Simulation summary

Crystal; System; Functional; Remark; Molecular adsorption energy (negative if bound) [eV]
a-SiO2 (4.1 OH/nm²); "H2O adsorbed on a full inhibitor layer of pivalic acid (bound by tBuCOOH + OH* → C5H9O2* + H2O; 2.8 per nm²), 1.45 nm² of surface per supercell"; ωB97M-V//r2SCAN+rVV10; "r2SCAN+rVV10 missed its lab check on layers' densities and losses; one patch of a glass that a learned potential made; the slab has a lower form"; -0.49